## IrO2 [P4_2/mnm], Pd impurity, rich limits set by the pure elements or spontaneous vacancies, ignoring other compounds
PBEsol on r2SCAN geometries results
remark: the same calculation in r2SCAN missed its lab check; this route is in doubt
Ir-rich equilibrium activation enthalpy of diffusion via V_Ir, with its most stable site as the zero of energy: 7.36 eV
equilibrium activation energy for diffusion by the Ir vacancy mechanism, relative to its most stable site (O-rich limit): 4.71 eV